DFT results

MACE-MPA-0 (machine-learned potential) gives Al₂AgCuO₄ in P2/m a ΔH_mix relative to CuAlO₂ (R-3m) and AgAlO₂ (R-3m) of 19.83 meV per atom.